Calculated properties

When gas-phase ligand exchange between IrCl(CO)₃ and Al(N(CH₃)₂)3 to form Ir(N(CH₃)₂)(CO)₃ and Al(N(CH₃)₂)2Cl is calculated with ωB97X-D3(BJ), the reaction entropy at 298 K and 1 bar is 9.9 J/(mol K) and the zero-point contribution to the reaction enthalpy is 2.1 kJ/mol.

When the gas-phase ligand exchange Ti(N(CH3)2)2Cl2 + AlCl3 → Ti(N(CH3)2)Cl3 + Al(N(CH3)2)Cl2 is calculated with ωB97X-D3(BJ), the reaction entropy at 298 K and 1 bar is 2.1 J/(mol K) and the zero-point contribution to the reaction enthalpy is 1.7 kJ/mol.

We ran ωB97X-D3(BJ) on the gas-phase ligand exchange AlH(C₂H₅)₂ + AlH₃ → AlH₂(C₂H₅) + AlH₂(C₂H₅) and found that its reaction entropy at 298 K and 1 bar is 25.9 J/(mol K) and its zero-point contribution to the reaction enthalpy is 1.5 kJ/mol.

We ran ωB97X-D3(BJ) on the gas-phase insertion NbH3Cp2 + SiCl2 → NbH2(SiHCl2)Cp2 and found that its reaction entropy at 298 K and 1 bar is -182.5 J/(mol K) and its zero-point contribution to the reaction enthalpy is 11.0 kJ/mol.

When the gas-phase reaction MoCl₃F₂ + HF → MoCl₂F₃ + HCl is calculated with ωB97X-D3(BJ), the reaction entropy at 298 K and 1 bar is 9.4 J/(mol K) and the zero-point contribution to the reaction enthalpy is -4.2 kJ/mol.

When the gas-phase abstraction Co(Me-amd)2 + H → Co(CH3NC(CH3)NCH2)(Me-amd) + H2 (Me-amd: N,N'-dimethylacetamidinate) is calculated with ωB97X-D3(BJ) (remark: spin-contaminated), the reaction entropy at 298 K and 1 bar is 16.1 J/(mol K) and the zero-point contribution to the reaction enthalpy is -5.7 kJ/mol.

When the oxidative addition reaction IrH(CO)₃ + HI → IrH₂I(CO)₃ in the gas phase is calculated with ωB97X-D3(BJ) (remark: the path may end in a higher isomer of the product), the reaction entropy at 298 K and 1 bar is -153.9 J/(mol K) and the zero-point contribution to the reaction enthalpy is 14.4 kJ/mol.

When the abstraction reaction IrH(PF₃)₄ + CH₃ → Ir(PF₃)₄ + CH₄ in the gas phase is calculated with ωB97X-D3(BJ), the reaction entropy at 298 K and 1 bar is -3.1 J/(mol K) and the zero-point contribution to the reaction enthalpy is 17.4 kJ/mol.

We ran ωB97X-D3(BJ) on the gas-phase abstraction Ru(CH3)Cp(CO)2 + NH2 → Ru(CH2)Cp(CO)2 + NH3 and found that its reaction entropy at 298 K and 1 bar is 13.9 J/(mol K) and its zero-point contribution to the reaction enthalpy is 2.5 kJ/mol.

We ran ωB97X-D3(BJ) on the gas-phase reaction MoCl₅ + CH₃CH₂OH → Mo(CH₃CH₂O)Cl₄ + HCl and found that its reaction entropy at 298 K and 1 bar is -20.9 J/(mol K) and its zero-point contribution to the reaction enthalpy is -10.0 kJ/mol.

When gas-phase ZnCl₂ + (CH₃)₂NNH₂ ⟶ Zn(CH₃N(CH₃)NH)Cl + HCl is calculated with ωB97X-D3(BJ), the reaction entropy at 298 K and 1 bar is -2.1 J/(mol K) and the zero-point contribution to the reaction enthalpy is -15.1 kJ/mol.

When the abstraction reaction InF₃ + GeH₃ → InF₂ + GeH₃F in the gas phase is calculated with ωB97X-D3(BJ), the reaction entropy at 298 K and 1 bar is 4.4 J/(mol K) and the zero-point contribution to the reaction enthalpy is 7.9 kJ/mol.